| Crystal | Space group | System | Functional | Remark | E_f [eV] |
|---|---|---|---|---|---|
| wurtzite cadmium telluride | No. 186 | neutral cadmium-on-tellurium antisite (Cd_Te), Cd-rich environment, 36 atoms per supercell | MACE-MPA-0 (machine-learned potential) | - | 1.37 |
| Zn₂Hg₃CdTe₆ | No. 156 | neutral zinc-site vacancy (V_Zn) (site 2 of 2), 36-atom cell, chemical potentials of the pure elements | AM05 | doubtful: it includes the strain energy of another functional's geometry | 1.62 |
| Zr₂HfCN₂ | No. 156 | neutral zirconium-site vacancy (V_Zr) (next to 6 N), 24-atom cell, chemical potentials of the pure elements | r²SCAN | - | 3.14 |
| lithium orthogermanate | No. 63 | neutral lithium-site vacancy (V_Li) (site 1 of 2), 36-atom cell, chemical potentials of the pure elements | PBE | doubtful: it includes the strain energy of another functional's geometry | 4.19 |
| Hf₂Si₂PI | No. 99 | neutral silicon-site vacancy (V_Si), 24-atom cell, chemical potentials of the pure elements | PBE | doubtful: it includes the strain energy of another functional's geometry | 2.08 |
| WSSe | No. 156 | neutral selenium-site vacancy (V_Se) (site 4 of 4), 36-atom cell, chemical potentials of the pure elements | r2SCAN+rVV10 | doubtful: it includes the strain energy of another functional's geometry | 2.75 |
| NbWS₃Te | No. 156 | neutral tellurium-site vacancy (V_Te), 24-atom cell, chemical potentials of the pure elements | PBE+D3(BJ) | - | 0.72 |
| Si3Ge5 | P-43m | neutral Si interstitial, 32-atom cell, Si-rich | MS2 | doubtful: it includes the strain energy of another functional's geometry | 4.68 |
| MnFeNi | I4mm | neutral Ni-on-Mn antisite, 54-atom cell, from the pure elements | PBE | - | -0.25 |
| ReMo₃Te₈ | No. 25 | neutral molybdenum-on-tellurium antisite (Mo_Te) (site 4 of 4), 24-atom cell, chemical potentials of the pure elements | optB88-vdW | doubtful: it includes the strain energy of another functional's geometry | 3.83 |
| ruthenium | - | neutral boron at an interstitial site (Bᵢ), 36-atom cell, chemical potentials of the pure elements | PBEsol | doubtful | 1.24 |
| NaCdSb | Pnma | neutral Na vacancy, 24-atom cell, from the pure elements | r²SCAN | - | 1.57 |
| fluorite-type cobalt disilicide | No. 225 | neutral cobalt self-interstitial (Coᵢ), Si-rich environment, 24 atoms per supercell | WC | doubtful: it includes the strain energy of another functional's geometry | 1.17 |
| Al₆As₃SbP₂ | No. 8 | neutral antimony-on-phosphorus antisite (Sb_P), 36-atom cell, chemical potentials of the pure elements | PBE | doubtful: it includes the strain energy of another functional's geometry | 1.47 |
| HfZrTi2N4 | Pmmm | neutral N vacancy (next to 2 Hf and 4 Ti), 32-atom cell, from the pure elements | PET-OMat-S (machine-learned potential) | - | 2.91 |
| Si₃H | - | neutral silicon-site vacancy (V_Si) (site 2 of 3) in a sheet, Si-rich environment, 32 atoms per supercell | PBE+D3 | doubtful: it includes the strain energy of another functional's geometry | 2.79 |